First-principles data

With rev-vdW-DF2, we obtain for the band of the rock of CH3 bonded to N (the 2nd highest in wavenumber of 3 such; 2 modes per cell) at the reacting site after the step O-SiMe3* + ZrCp(NMe2)3 → O-Zr(C5H5)(NMe2)2* + SiMe3(NMe2) (earlier: SiMe3(NMe2) binds at O-H and loses NMe2 as HNMe2) on (101)-oriented alpha-cristobalite SiO2 with 4.9 Q3 Si-OH surface sites per nm² (supercell cross-section 1.6 nm²) (remark: not checked against measurements; the product may have lower forms) an IR intensity per cell with the field normal to the surface of 10 km/mol.
With GGA-PBEsol, we obtain for the band of the bend of SiH bonded to two Ge and Si (the higher in wavenumber of 2 such; one mode per cell) at the reacting site after the step SiH2* → SiH* + H* (bridging neighbouring atoms of two dimers in one row (Ge and Ge)) on otherwise clean Si(001)-2×1 (2.4 nm² cell) (remark: not checked against measurements; the product may have lower forms; rough, from few k-points) an infrared band strength per cell, summed over the two in-plane axes of 4.8 km/mol.